DFT results

Formula  Symmetry  System  Functional  Remark  CBM effective mass [m_0]
AlTaO4  Cm  on the lattice of VTaO4  GGA-PBEsol  doubtful  2.34
HfMgO6SrTi  Pmmm  -  GGA-PBEsol  -  0.42